DFT results

| Crystal | Case | Method | Remark | Shortest distance from Lu to Lu [Å] | Shortest distance from Lu to O vacancy [Å] | Mean change in the bond vectors far from the dopants [Å] |
|---|---|---|---|---|---|---|
| freestanding HfO2 membrane with (101) faces and 6 cation layers, derived from the tetragonal P42/nmc polymorph | indexed with a = 3.6 Å, b = 3.6 Å, c = 5.2 Å, clean slab, 2 Hf replaced by Lu in the middle layers, with 1 O vacancy, per 45 Å² cell | r2SCAN+rVV10 | not checked against measurements; includes the doped film's leaving its phase | 3.50 | 4.02 | 0.44 |